DFT results

The (1 0 0) facet of Ca2P2S6 [P21/c] (top layer S, then S and Ca) was studied in DFT-r2SCAN, where its outward relaxation of surface S atoms relative to the slab center equals -0.13 Å.

Within DFT-r2SCAN, the (110) surface of ThAu2In [Fm-3m] (ending in ThAu2In over ThAu2In) is found to have an outward relaxation of surface Th atoms relative to the slab center of -0.28 Å, an outward relaxation of surface Au atoms relative to the slab center of 0.20 Å and an outward relaxation of surface In atoms relative to the slab center of 0.09 Å.

The (0 1 0) facet of Ge5Te6 [C2/m] (top layer a half layer of GeTe2, then Ge) was studied in r²SCAN+rVV10, where its outward relaxation of surface Ge atoms relative to the slab center equals -0.58 Å and its outward relaxation of surface Te atoms relative to the slab center equals 0.52 Å.

The (1 0 -1) facet of NbTi2C2 [C2/c] (top layer NbTi2C2, then NbTi2C2) was studied in DFT-r2SCAN, where its outward relaxation of surface C atoms relative to the slab center equals 0.04 Å and its outward relaxation of surface Nb atoms relative to the slab center equals -0.07 Å.

The (1 1 0) facet of Pt3Ge [C2/m] (top layer Pt, then Pt2Ge) was studied in DFT-r2SCAN, where its outward relaxation of surface Pt atoms relative to the slab center equals -0.20 Å.

The (100) surface of TbRhO3 [Pnma] (ending in 2 O over Tb) was studied in DFT-r2SCAN, where its outward relaxation of surface O atoms relative to the slab center equals -0.12 Å.

The (10-1) surface of Pb2O3 [P21/c] (ending in O over O and O) was studied in DFT-r2SCAN, where its outward relaxation of surface O atoms relative to the slab center equals -0.35 Å.

Within DFT-r2SCAN, the (1 1 0) facet of L12 Pd3La (top layer a half layer of Pd, then LaPd) is found to have an outward relaxation of surface Pd atoms relative to the slab center of -0.30 Å.